First-principles data

compound; case; functional; remark; ΔE_vac relative to the adsorbate-free surface [eV]
(101) surface of α-cristobalite SiO2 with a single-silanol density of 4.9 nm⁻²; adsorbed product of the step O-GaEt2* + H2O → O-GaEt(OH)* + C2H6 (earlier: GaEt3 binds at O-H and loses Et as C2H6), coverage 0.61 per nm²; r2SCAN on r2SCAN+rVV10 geometries; the product may have lower forms; -0.41